Calculated properties

Q: What does ωB97M(2)//PBE0-D3(BJ) give for the gas-phase reaction GeCl3(NEt2) → GeCl3 + NEt2 (remark: not checked against measurements)?
A: The bond dissociation enthalpy at 298 K is 310.5 kJ mol⁻¹.

Task: estimate the r²SCAN-D4//PBE0-D3(BJ) result for the gas-phase reaction MoCl5Br → MoCl5 + Br.
Answer: bond dissociation enthalpy at 298 K 106.5 kJ mol⁻¹

Q: What does ωB97M(2)//PBE0-D3(BJ) give for the gas-phase reaction Si(OMe)3(OtBu) → Si(OMe)3 + OtBu (remark: not checked against measurements)?
A: The bond dissociation enthalpy at 298 K is 529.5 kJ mol⁻¹.

Q: What does ωB97M-V//PBE0-D3(BJ) give for the gas-phase reaction BMe2(OEt) → BMe2 + OEt (remark: not checked against measurements)?
A: The bond dissociation enthalpy at 298 K is 570.3 kJ mol⁻¹, the Gibbs energy change on reaction at 298 K and 1 bar is 512 kJ mol⁻¹, the Gibbs energy change on reaction at 500 K and 1 bar is 471 kJ mol⁻¹ and the Gibbs energy change on reaction at 700 K and 1 bar is 430 kJ mol⁻¹.

Task: estimate the ωB97M-V//PBE0-D3(BJ) result for the gas-phase reaction SnF3Cl → SnF2Cl + F.
Answer: bond dissociation enthalpy at 298 K 446.9 kJ mol⁻¹, Gibbs energy change on reaction at 298 K and 1 bar 403 kJ mol⁻¹, Gibbs energy change on reaction at 500 K and 1 bar 372 kJ mol⁻¹ and Gibbs energy change on reaction at 700 K and 1 bar 342 kJ mol⁻¹

Task: estimate the r²SCAN-D4//PBE0-D3(BJ) result for the gas-phase reaction SnCl2(NCMe) → SnCl2 + MeCN (NCMe: acetonitrile) (remark: not checked against measurements).
Answer: bond dissociation enthalpy at 298 K 59.6 kJ mol⁻¹

Task: estimate the ωB97M-V//PBE0-D3(BJ) result for the gas-phase reaction GaMe3 → GaMe2 + Me (remark: not checked against measurements).
Answer: bond dissociation enthalpy at 298 K 317.3 kJ mol⁻¹, Gibbs energy change on reaction at 298 K and 1 bar 271 kJ mol⁻¹, Gibbs energy change on reaction at 500 K and 1 bar 239 kJ mol⁻¹ and Gibbs energy change on reaction at 700 K and 1 bar 206 kJ mol⁻¹

Q: What does r²SCAN-D4//PBE0-D3(BJ) give for the gas-phase reaction Y(nPr)3 → Y(nPr)2 + nPr (remark: not checked against measurements)?
A: The bond dissociation enthalpy at 298 K is 254.8 kJ mol⁻¹.

Task: estimate the ωB97M(2)//PBE0-D3(BJ) result for the gas-phase reaction Pt(Me-amd)2 → Pt(Me-amd) + Me-amd (Me-amd: N,N'-dimethylacetamidinato) (remark: not checked against measurements).
Answer: bond dissociation enthalpy at 298 K 480.0 kJ mol⁻¹

Task: estimate the r²SCAN-D4//PBE0-D3(BJ) result for the gas-phase reaction La(dmamp)3 → La(dmamp)2 + dmamp (dmamp: 1-dimethylamino-2-methyl-2-propoxo) (remark: not checked against measurements; the functionals disagree widely).
Answer: bond dissociation enthalpy at 298 K 463.0 kJ mol⁻¹

Q: What does ωB97M(2)//PBE0-D3(BJ) give for the gas-phase reaction LaCl3(PH3) → LaCl3 + PH3 (remark: not checked against measurements)?
A: The bond dissociation enthalpy at 298 K is 66.2 kJ mol⁻¹.

Task: estimate the ωB97M-V//PBE0-D3(BJ) result for the gas-phase reaction FeI2 → FeI + I (remark: unsure, as CCSD(T) disagrees; a ground state's spin is unsure).
Answer: bond dissociation enthalpy at 298 K 301.5 kJ mol⁻¹, Gibbs energy change on reaction at 298 K and 1 bar 265 kJ mol⁻¹, Gibbs energy change on reaction at 500 K and 1 bar 238 kJ mol⁻¹ and Gibbs energy change on reaction at 700 K and 1 bar 211 kJ mol⁻¹

Q: What does ωB97M(2)//PBE0-D3(BJ) give for the gas-phase reaction YCp2(tBu) → YCp2 + tBu (remark: not checked against measurements)?
A: The bond dissociation enthalpy at 298 K is 240.5 kJ mol⁻¹.

Task: estimate the ωB97M(2)//PBE0-D3(BJ) result for the gas-phase reaction ZnCl(NSi2H6) → ZnCl + NSi2H6 (NSi2H6: disilylamido) (remark: not checked against measurements).
Answer: bond dissociation enthalpy at 298 K 387.4 kJ mol⁻¹

Q: What does ωB97M(2)//PBE0-D3(BJ) give for the gas-phase reaction SeH(NEtMe) → SeH + NEtMe (remark: not checked against measurements)?
A: The bond dissociation enthalpy at 298 K is 209.5 kJ mol⁻¹.

Q: What does ωB97M-V//PBE0-D3(BJ) give for the gas-phase reaction InMe2Cl → InMeCl + Me (remark: not checked against measurements)?
A: The bond dissociation enthalpy at 298 K is 266.0 kJ mol⁻¹, the Gibbs energy change on reaction at 298 K and 1 bar is 220 kJ mol⁻¹, the Gibbs energy change on reaction at 500 K and 1 bar is 187 kJ mol⁻¹ and the Gibbs energy change on reaction at 700 K and 1 bar is 154 kJ mol⁻¹.